DFT results

Within DFT-PBE, a neutral As monovacancy (next to 1 Ga and 3 In) in In<sub>3</sub>GaP<sub>2</sub>As<sub>2</sub> in Pm (32-atom supercell, referenced to the pure elements) (remark: doubtful: it includes the strain energy of another functional's geometry) is found to have a formation energy of 1.37 eV.

A neutral Al monovacancy (next to 1 Al and 3 Te) in ordered AlTe<sub>0.5</sub>Se<sub>0.5</sub> in R3m (28-atom supercell, referenced to the pure elements) was studied in PBE+D3(BJ) (remark: doubtful), where its formation energy equals 1.81 eV.

A neutral N interstitial in Pt3PdSi4 in Pm (32-atom cell, from the pure elements) was studied in DFT-r2SCAN, where its formation energy equals 1.14 eV.

Within LAK, a neutral Mg monovacancy (7-fold site) in Mg<sub>3</sub>Sb<sub>2</sub> in P-3m1 (biaxially strained by -1.5% in the (0001) plane, supercell of 45 atoms, magnesium-rich) (remark: doubtful: it includes the strain energy of another functional's geometry) is found to have a formation energy of 1.46 eV.

A neutral Si monovacancy (site 6 of 6) in GeC<sub>3</sub>Si<sub>6</sub> in Cm (30-atom supercell, referenced to the pure elements) was studied in PBE+D3 (remark: doubtful: it includes the strain energy of another functional's geometry), where its formation energy equals 1.29 eV.

V_{S} (q = 0) (site 2 of 4) in Mo3ReS8 in Pmm2 (24-atom host supercell, chemical potentials taken from the elemental phases) was studied in PET-OMat-S (machine-learned potential) (remark: doubtful: it includes the strain energy of another functional's geometry), where its formation energy equals 1.16 eV.

Within PBE+D3(BJ), a neutral Mo vacancy (site 1 of 2) in TaWMo2Se8 in Pmm2 (24-atom cell, from the pure elements) is found to have a formation energy of 4.03 eV.

A neutral S monovacancy (site 1 of 3) in ordered ZnS<sub>0.5</sub>Se<sub>0.5</sub> in P3m1 (48-atom supercell, referenced to the pure elements) was studied in DFT-r2SCAN, where its formation energy equals 4.21 eV.

Within PBE+D3, a neutral Ga vacancy (next to 4 P) in AlInGa2P3As in Pm (32-atom cell, from the pure elements) (remark: doubtful: it includes the strain energy of another functional's geometry) is found to have a formation energy of 4.08 eV.

A neutral Al monovacancy (next to 1 N and 3 O) in Al<sub>3</sub>NO<sub>3</sub> in R-3m (28-atom supercell, referenced to the pure elements) was studied in revPBE+D3 (remark: doubtful: it includes the strain energy of another functional's geometry), where its formation energy equals 10.34 eV.

Within DFT-PBEsol, a neutral Si vacancy in HfGeSi4N8 in I-4 (28-atom cell, from the pure elements) is found to have a formation energy of 10.29 eV.

Experiment gives Ti (P63/mmc) a vacancy formation energy of 1.27 eV. A neutral Ti vacancy in Ti in Fm-3m (27-atom cell, from the pure elements) was studied in MACE-MPA-0 (machine-learned potential), where its formation energy equals 2.12 eV.

A neutral Cd monovacancy (site 2 of 5) in Cd<sub>5</sub>HgS<sub>3</sub>Te<sub>3</sub> in Pm (24-atom supercell, referenced to the pure elements) was studied in DFT-PBE, where its formation energy equals 2.18 eV.

Neutral antisite Ti on the W sublattice in WTiO<sub>4</sub> in P-42<sub>1</sub>m (24-atom supercell, referenced to the pure elements) was studied in DFT-PBEsol, where its formation energy equals -3.66 eV.

A neutral Se vacancy in Na2SeO4 in Fddd (28-atom cell, from the pure elements) was studied in DFT-PBE, where its formation energy equals 10.42 eV.

Neutral interstitial B in C15 CaIr<sub>2</sub> (24-atom supercell, Ca-rich conditions) was studied in RPBE (remark: doubtful: it includes the strain energy of another functional's geometry), where its formation energy equals 2.02 eV.

Within MACE-MPA-0 (machine-learned potential), neutral interstitial N in ordered Sc<sub>0.8</sub>In<sub>0.2</sub>N in Immm (30-atom supercell, referenced to the pure elements) is found to have a formation energy of 3.23 eV.

Within DFT-PBE, neutral antisite N on the C sublattice in NbMoCN in P3m1 (36-atom supercell, referenced to the pure elements) is found to have a formation energy of -0.65 eV.

A neutral Bi-on-As antisite in BiAs in R3m (32-atom cell, As-rich) was studied in LAK (remark: doubtful: it includes the strain energy of another functional's geometry), where its formation energy equals 0.63 eV.

Within DFT-PBEsol, a neutral Al monovacancy in Ga<sub>2</sub>AlAs<sub>3</sub> in Cm (30-atom supercell, referenced to the pure elements) is found to have a formation energy of 3.53 eV.

Neutral antisite P on the Mn sublattice in MnNiP in P-62m (27-atom supercell, referenced to the pure elements) was studied in DFT-PBE, where its formation energy equals 2.51 eV.

Within MACE-MPA-0 (machine-learned potential), a neutral Li-on-Sb antisite in Li3Sb in Pm-3m (32-atom cell, Li-rich) is found to have a formation energy of -0.89 eV.

Neutral antisite Se on the C sublattice in MgPbCSe in R3m (28-atom supercell, referenced to the pure elements) was studied in PET-MAD-S 1.6 (machine-learned potential), where its formation energy equals -5.49 eV.

Neutral antisite As on the In sublattice (site 2 of 2) in ordered In<sub>0.5</sub>Ga<sub>0.5</sub>As in R3m (32-atom supercell, referenced to the pure elements) was studied in PET-OMat-S (machine-learned potential), where its formation energy equals 1.31 eV.